According to PET-OMAD-S (machine-learned potential), Zr2Nb2Ru (R3m) has a modulus of rigidity (Hill average) of 51.10 GPa, a VRH-averaged elastic modulus E of 137.2 GPa, a highest Γ-point phonon frequency of the simulation cell of 204.3 cm-1, an E_mix (ref. Zr₄Ru and Nb₄Ru, both R3̄m) of 43.19 meV atom⁻¹, a Poisson's ratio (Hill) of 0.343 and a v_L (polycrystal) of 4.953 km/s. According to PBEsol, γ-trigermanium tetranitride has a modulus of rigidity (Hill average) of 168.2 GPa, a VRH-averaged elastic modulus E of 407.4 GPa, a C11 of 380.1 GPa, a C12 of 162.4 GPa, a C44 of 225.2 GPa and a Poisson's ratio (Hill) of 0.211. In the lab, it shows a shear modulus of 141 GPa (γ, spinel, nanoindentation). At the PET-OMat-S (machine-learned potential) level, hexagonal SrMgAl₄ (P6/mmm) shows a modulus of rigidity (Hill average) of 19.84 GPa, a VRH-averaged elastic modulus E of 51.51 GPa, a C11 of 81.02 GPa, a C12 of 38.43 GPa, a C13 of 22.06 GPa and a C33 of 62.95 GPa. At the PET-OMat-S (machine-learned potential) level, trigonal Ca₂Ni₃CuSi₂ (P3m1) shows a modulus of rigidity (Hill average) of 38.59 GPa, a VRH-averaged elastic modulus E of 99.06 GPa, a C11 of 191.5 GPa, a C12 of 72.20 GPa, a C13 of 27.20 GPa and a C33 of 101.5 GPa. According to MEAM (force field), rhombohedral FeCo₄ (R3̄m) has a modulus of rigidity (Hill average) of 76.95 GPa, a VRH-averaged elastic modulus E of 205.8 GPa, a C11 of 367.2 GPa, a C12 of 153.3 GPa, a C13 of 111.5 GPa and a C33 of 407.0 GPa. At the PET-OMat-S (machine-learned potential) level, hexagonal Fe₆SiSnGe (P6̄) shows a modulus of rigidity (Hill average) of 36.84 GPa, a VRH-averaged elastic modulus E of 100.6 GPa, a highest Γ-point phonon frequency of the simulation cell of 411.0 cm-1, an E_mix (ref. Fe₆SiGe₂ and Fe₆SiSn₂, both P6̄2m) of 13.38 meV atom⁻¹, a Poisson's ratio (Hill) of 0.366 and a v_L (polycrystal) of 4.751 km/s. According to SevenNet-l3i5 (machine-learned potential), rhombohedral Ru₃PtGa₄ (R3̄m) has a modulus of rigidity (Hill average) of 24.70 GPa, a VRH-averaged elastic modulus E of 71.09 GPa, a C11 of 227.1 GPa, a C12 of 184.8 GPa, a C13 of 175.1 GPa and a C33 of 227.1 GPa. According to EAM (force field), tetragonal ordered Zr₃.₅Ti₀.₅CoAg₃ (I4mm) has a modulus of rigidity (Hill average) of 33.47 GPa, a VRH-averaged elastic modulus E of 91.76 GPa, a highest Γ-point phonon frequency of the simulation cell of 253.9 cm-1, an E_mix (ref. Ti₄CoAg₃ and Zr₄CoAg₃, both P4/mmm) of -3.344 meV atom⁻¹, a Poisson's ratio (Hill) of 0.371 and a v_L (polycrystal) of 4.530 km/s. At the MACE-MPA-0+D3(BJ) (machine-learned potential) level, monoclinic ordered In₀.₇₅Ga₀.₂₅Te₀.₁₂₅Se₀.₆₂₅S₀.₂₅ (Cm) shows a modulus of rigidity (Hill average) of 16.80 GPa, a VRH-averaged elastic modulus E of 42.45 GPa, a highest Γ-point phonon frequency of the simulation cell of 279.2 cm-1, an E_mix (ref. In₃GaSe₃S and In₃GaTe₃S, both R3m) of 6.527 meV atom⁻¹ and a Poisson's ratio (Hill) of 0.263. At the PET-OMat-S (machine-learned potential) level, Pb3CdSnTe5 (Cm) shows a modulus of rigidity (Hill average) of 11.07 GPa, a VRH-averaged elastic modulus E of 30.27 GPa, a Poisson's ratio (Hill) of 0.367, a v_L (polycrystal) of 2.672 km/s, a transverse wave speed c_T in a polycrystalline solid of 1.226 km/s and a Debye temperature Θ_D from the average sound velocity of 127.5 K. At the PET-OMat-S+D3(BJ) (machine-learned potential) level, cubic Hf₄Ir₃RhAs₄ (P4̄3m) shows a modulus of rigidity (Hill average) of 56.04 GPa, a VRH-averaged elastic modulus E of 150.2 GPa, a highest Γ-point phonon frequency of the simulation cell of 222.5 cm-1, an E_mix (ref. HfRhAs and HfIrAs, both F4̄3m) of -0.360 meV atom⁻¹, a Poisson's ratio (Hill) of 0.340 and a v_L (polycrystal) of 4.275 km/s. According to PBEsol, tetragonal AgHg₂BSe₄ (I4̄) has a modulus of rigidity (Hill average) of 18.46 GPa, a VRH-averaged elastic modulus E of 50.49 GPa, a C11 of 80.49 GPa, a C12 of 55.27 GPa, a C13 of 55.66 GPa and a C33 of 78.37 GPa. At the PET-OMat-S (machine-learned potential) level, monoclinic Sr₂ZnGeN (P2₁/m) shows a modulus of rigidity (Hill average) of 27.85 GPa, a VRH-averaged elastic modulus E of 69.37 GPa, a Poisson's ratio (Hill) of 0.245, a v_L (polycrystal) of 4.247 km/s, a transverse wave speed c_T in a polycrystalline solid of 2.467 km/s and a Debye temperature Θ_D from the average sound velocity of 283.6 K. According to PET-OMat-S+D3(BJ) (machine-learned potential), monoclinic ordered BiSbS₁.₅Te₁.₅ (Pm) has a modulus of rigidity (Hill average) of 16.04 GPa, a VRH-averaged elastic modulus E of 41.10 GPa and a Poisson's ratio (Hill) of 0.281. According to MACE-MPA-0 (machine-learned potential), trigonal Au₄In₃Sb₃ (P3m1) has a modulus of rigidity (Hill average) of 8.83 GPa, a VRH-averaged elastic modulus E of 25.35 GPa, a C11 of 77.73 GPa, a C12 of 59.33 GPa, a C13 of 59.22 GPa and a C33 of 79.88 GPa. At the PBEsol level, monoclinic Tl₂PdHgCl₆ (C2/m) shows a modulus of rigidity (Hill average) of 5.77 GPa, a VRH-averaged elastic modulus E of 15.32 GPa, a Poisson's ratio (Hill) of 0.329, a v_L (polycrystal) of 2.016 km/s and a transverse wave speed c_T in a polycrystalline solid of 1.018 km/s.